First-principles data

r²SCAN predicts that Co2CrSi Heusler alloy has a 400–700 nm absorption cross section per volume of a sphere in water in the small-particle limit of 6.2 μm²/μm³ and a 700–1350 nm absorption cross section per volume of a sphere in water in the small-particle limit of 4.9 μm²/μm³. r2SCAN+rVV10 gives BaMgSnSb2 (Cmc2_1) a 400–700 nm absorption cross section per volume of a sphere in water in the small-particle limit of 12 μm²/μm³ and a 700–1350 nm absorption cross section per volume of a sphere in water in the small-particle limit of 3.5 μm²/μm³. r²SCAN gives Mo2Fe3Co (P6_3/mmc) a 400–700 nm absorption cross section per volume of a sphere in water in the small-particle limit of 9.1 μm²/μm³ and a 700–1350 nm absorption cross section per volume of a sphere in water in the small-particle limit of 3.3 μm²/μm³. r²SCAN predicts that Sr4Pd3In (Pmm2) has a 400–700 nm absorption cross section per volume of a sphere in water in the small-particle limit of 29 μm²/μm³ and a 700–1350 nm absorption cross section per volume of a sphere in water in the small-particle limit of 8.4 μm²/μm³. r2SCAN+rVV10 predicts that SrSn2P2 (R-3m) has a 400–700 nm absorption cross section per volume of a sphere in water in the small-particle limit of 6.3 μm²/μm³ and a 700–1350 nm absorption cross section per volume of a sphere in water in the small-particle limit of 2.2 μm²/μm³. r²SCAN gives W8Mo (I4/mmm) a 400–700 nm absorption cross section per volume of a sphere in water in the small-particle limit of 10 μm²/μm³ and a 700–1350 nm absorption cross section per volume of a sphere in water in the small-particle limit of 5.5 μm²/μm³. r²SCAN predicts that YBi2F11 (Ibam) has a 400–700 nm absorption cross section per volume of a sphere in water in the small-particle limit of 3.6 μm²/μm³ and a 700–1350 nm absorption cross section per volume of a sphere in water in the small-particle limit of 23 μm²/μm³. r²SCAN gives Sc4RuAl3 (P4/mmm) a 400–700 nm absorption cross section per volume of a sphere in water in the small-particle limit of 12 μm²/μm³ and a 700–1350 nm absorption cross section per volume of a sphere in water in the small-particle limit of 3.2 μm²/μm³. r²SCAN gives CaAgAu2 (P4/mmm) a 400–700 nm absorption cross section per volume of a sphere in water in the small-particle limit of 30 μm²/μm³ and a 700–1350 nm absorption cross section per volume of a sphere in water in the small-particle limit of 5.1 μm²/μm³. r²SCAN gives Sr2ZnSi (Amm2) a 400–700 nm absorption cross section per volume of a sphere in water in the small-particle limit of 21 μm²/μm³ and a 700–1350 nm absorption cross section per volume of a sphere in water in the small-particle limit of 6.9 μm²/μm³. r2SCAN+rVV10 predicts that Ba2SbSe3 (Immm) has a 400–700 nm absorption cross section per volume of a sphere in water in the small-particle limit of 11 μm²/μm³ and a 700–1350 nm absorption cross section per volume of a sphere in water in the small-particle limit of 11 μm²/μm³. r²SCAN predicts that Zr2Nb (C2/m) has a 400–700 nm absorption cross section per volume of a sphere in water in the small-particle limit of 14 μm²/μm³ and a 700–1350 nm absorption cross section per volume of a sphere in water in the small-particle limit of 3.9 μm²/μm³.